BN (F4̄3m), 30° Shockley partial dislocation, Burgers vector 1/6⟨112⟩, line along ⟨110⟩, glide plane (111), core structure: shuffle set, without the glide set's core column, dipole array with cores 12 Å apart by r2SCAN (remark: not checked against measurements) → lower end of the bond-angle range at the N core 101 degrees, largest bond angle in the N core 119 degrees, (ΔV/V_bulk)_min of the atomic Voronoi cells at the N core -4.2 %, max. ΔV/V_bulk of the atomic Voronoi cells at the N core 35.4 %
gaseous MoCl(CO)2, name: dicarbonylchloromolybdenum by PBE0-D3(BJ)//ωB97X-D3(BJ) (remark: a ground state's spin is unsure) → electronic energy difference E(doublet) − E(quartet) 0.12 eV
hydroxylated α-Al₂O₃(0001) slab carrying 15.3 bridging OH groups per square nanometer of surface, O atom (in C5HF6O2, which has no bond to the surface; bonded to C; accepting an H bond from O; one of 2 alike) of reacted hexafluoroacetylacetone (enol) (split into C5HF6O2 (with no bond to the surface) and H (on O)), surface coverage 0.73 nm⁻² by r2SCAN on r2SCAN+rVV10 geometries (remark: other products may be lower) → net Bader charge of the oxygen atom in the ground state -1.18 e, Q_Bader of O (final state, incl. core-hole charge) -0.71 e, gain in QTAIM electron population of the adsorbate due to the core hole (exaggerates the charge transfer) 0.08, CLS_max − CLS_min for O 1s over like atoms (initial state) 0.28 eV
La-Cu compound LaCu₂ (P6/mmm) by r2SCAN (remark: not checked against measurements) → Fermi surface area (both spin channels included) 27.0 Å⁻², average carrier speed at the Fermi level 6.38 ×10⁵ m/s, Fermi-level DOS per atom 0.569 states/(eV atom)
MoO₂Cl₂ on clean Cu(100), 0.99 intact molecules per nm² by r2SCAN+rVV10 (remark: at best metastable, as a reacted form is lower in r2SCAN+rVV10) → net charge of the adsorbed species by Bader partitioning -0.98 e, work function change upon adsorption 0.49 eV
Sc(acac)3 adsorbed on Al/Sc-terminated Al3Sc(111), acac: acetylacetonate by rev-vdW-DF2 → maximum Sc-O bond length within the adsorbate 2.26 Å, maximum C-O bond length within the adsorbate 1.48 Å
gas-phase dissociative electron attachment e⁻ + PH2(SMe) → PH2 + SMe⁻ by PBE0-D3(BJ)//ωB97X-D3(BJ) (remark: not checked against measurements) → E_th (thermochemical, 0 K) 1.00 eV
the reactant complex of the gas-phase protolysis MoCl4 + (CH3)3CNH2 → Mo((CH3)3CNH)Cl3 + HCl, triplet by r2SCAN-D4//ωB97X-D3(BJ) (remark: not checked against measurements) → relative enthalpy at 298 K (vs. separated reactants) -101.1 kJ mol⁻¹
bare C54-TiSi2(001), reaction Ru(tmm)(CO)3 → Ru(tmm)(CO)2* + CO* (Ru(tmm)(CO)3 = tricarbonyl(trimethylenemethane)ruthenium) at a full inhibitor layer of acetylacetone (enol) (bound by Hacac → C5H7O2* + H*; 2.6 per nm²), less one molecule per cell,, 1.57 nm² cell by optB88-vdW//r2SCAN+rVV10 (remark: not checked against measurements; other bonds change too; the inhibitors move aside, over an unknown barrier; the slab has a lower form) → energy of the adsorbed products relative to the separated reactants -2.06 eV
3C-SiC (F-43m), interstitial C, 3C polytype, charge 0, spin 1, about D2d symmetry, nucleus: Si with 4 C at 1.78 to 1.89 Å, 1.78 Å from the atom with the most spin, mean of 4 alike by DD-PBE0 on HSE06 geometries (remark: the isotropic part lacks core polarization) → isotropic hyperfine interaction with the ²⁹Si nucleus -49.4 MHz, ²⁹Si anisotropic hyperfine parameter b (with A∥ = a + 2b) -4.26 MHz
Nb-doped 2H-MoTe₂ (P63/mmc) with 3.12% of Mo sites substituted (4.1×10²⁰ cm⁻³), bulk layered compound, periodic impurities in the neutral charge state, lattice vectors from r2SCAN+rVV10 before doping, SOC off by TASK on r2SCAN+rVV10 geometries (remark: not checked against measurements) → energy of the VBM above the Fermi level for the undoped host at the same hole concentration, assuming rigid bands 0.113 eV, D(E_F) for rigid bands of the pure host at matched hole density 6.8e+21 per eV per cm³
WC (tungsten carbide) (P6̄m2), Ru diffusing by the vacancy mechanism, replacing carbon, with a carbon-site vacancy as its partner by r2SCAN (remark: not checked against measurements; an upper bound; activation energies built on it missed their lab check) → migration barrier within the (001) plane 3.87 eV, E_m (3D), upper bound 5.13 eV, highest saddle-point energy for solute jumps, relative to the most stable solute–vacancy pair 1.92 eV
tin on the gallium site near the interface of a-Al₂O₃ on a-InGa₃Zn₂O₈, in the amorphous InGa₃Zn₂O₈, 2.2 Å away from interface 1 by HISS (remark: one site in one model; shallow levels aren't counted) → equilibrium charge state over the entire bandgap of amorphous InGa₃Zn₂O₈ 1 e
bare p(2×2) buckled-dimer (100) surface of silicon modified by adding 8.5 fluorine atoms per square nanometer, recoil ejection of SiF2 from the surface, recoil: 5.12 eV to whole SiF₂, direction: outward normal, Si-Si bonds to surface: 2, depth of group's Si below highest atom: 1.49 Å, cell: 1.18 nm², temperature: 0 K, one trajectory by r2SCAN molecular dynamics (remark: may be off, as the trajectory didn't conserve energy well) → out-of-plane translational kinetic energy of the SiF₂ group at time 14.58 fs 4.23 eV, out-of-plane translational kinetic energy of the SiF₂ group at time 29.42 fs 2.76 eV, out-of-plane translational kinetic energy of the SiF₂ group at time 50.17 fs 1.18 eV, out-of-plane translational kinetic energy of the SiF₂ group at time 262.66 fs 0.02 eV, out-of-plane translational kinetic energy of the SiF₂ group at time 377.07 fs 0.11 eV, out-of-plane translational kinetic energy of the SiF₂ group at time 465.34 fs 0.11 eV
Ir(111)-(2×2) with 0.25 ML of O in fcc sites, C atom (bonded to O and 2 C) of intact adsorbed hexafluoroacetylacetone (enol), surface coverage 0.98 nm⁻² by PBEsol ΔSCF on r2SCAN+rVV10 geometries (remark: not checked against measurements; a bond of the surface opens) → core-level C 1s binding-energy shift (relative to C bonded to O and 2 C in gaseous Hhfac, 1.23, 1.43 and 1.54 Å from its heavy neighbours, after adding the adsorbate-free surface's work function) -3.15 eV
non-crystalline In–Ga–Zn oxide with [In]:[Ga]:[Zn] = 2:1:2, In atom (bonded to 5 O; to 6 O without the defect; 3.15 Å from the defect) at interstitial H (charge -1; as a hydroxyl; nearest metals Zn at 2.4 Å, Zn at 2.4 Å, Zn at 2.6 Å, In at 2.9 Å and In at 3.0 Å) by LAK on r2SCAN geometries (remark: such values missed their lab check, which had only other elements; a learned potential made the glass; it may ionize in a larger cell; metals trap two of the electrons, and in HSE06 such forms are almost never as stable as charge +1; includes a lasting rearrangement of the glass) → ¹¹⁵In nuclear quadrupole coupling constant (C_Q) 242 MHz